Calculated properties

clean Pt(111), one impact of a neutral 6.8 eV Xe atom, incidence angle 45° from the surface normal, impact parameters 1.53 and 1.54 Å to two top-layer Pt atoms, slab at 0 K by r2SCAN molecular dynamics (remark: not checked against measurements; one trajectory, not a mean) => exit energy of the reflected Xe 4.09 eV, E_f/E_i of the scattered Xe 60.1 %, exit angle of the scattered Xe from the surface normal 57 deg, angle between the incoming and outgoing velocity vectors of the reflected xenon 79 deg